Computed values

* hexagonal FLaSe in #194: r2SCAN+rVV10 theoretical density 6.26 g/cm^3, energy relative to the most stable decomposition products -23 meV/atom, energy of cohesion 5.99 eV per atom
* cubic BaS₅Sn₂ in #227: r2SCAN+rVV10 ΔHf -0.98 eV per atom
* tetragonal Cu₂LiS₄V in #111, temperature: 300: Boltzmann equation in PET-OMat (on a structure that the potential relaxed and DFT didn't) phonon mean free path at 50% cumulative lattice thermal conductivity at 300 K (BTE, machine-learning potential) 19.7 nm
* AuCu3-type PrSn₃: r²SCAN theoretical density 7.56 g/cm^3, energy relative to the most stable decomposition products 42 meV/atom, total density of states (TDOS) at EF 0.64 per eV per atom
* cubic BrIrSe in #216: r2SCAN+rVV10 electron effective mass 0.45 m_e
* tetragonal BePdS₂ in #115: Boltzmann equation in r2SCAN mean phonon thermal conductivity at 300 K calculated with the r2SCAN functional 34.5 W m-1 K-1
* cubic Al₃ClNa₄O₁₂Ti₃ in #218: r²SCAN theoretical density 2.32 g/cm^3, energy relative to the most stable decomposition products 37 meV/atom, energy of cohesion 5.74 eV per atom
* orthorhombic CeO₇P₂ in #29: r²SCAN ΔHf -2.79 eV per atom